Crystal; Space group; Functional; E_f [eV atom⁻¹]
TaWHfC₃; P3m1, no. 156; PBEsol; -0.55
Pb₂Sn₂CGe₃; R3m, no. 160; r2SCAN; 0.49
Ni₂HoGe; Pnma, no. 62; PBE; -0.64
GaBeCo₂; Fm-3m, no. 225; MACE-MPA-0 (machine-learned potential); -0.30